formula; symmetry; case; functional; remark; d(Al–O) of the most stretched bond at compressive strain εc = 20% [Å]; d(Al–O) of the most stretched bond at compressive strain εc = 22% [Å]; d(Al–O) of the most stretched bond at compressive strain εc = 24% [Å]; d(Al–O) of the most stretched bond at compressive strain εc = 25% [Å]; d(Al–O) of the most stretched bond at compressive strain εc = 25.5% [Å]
Al2O3; R-3c; corundum-type, under uniaxial compressive stress along [10-10]; r2SCAN meta-GGA; past the first instability in r2SCAN; 1.928; 1.944; 1.967; 1.986; 2.040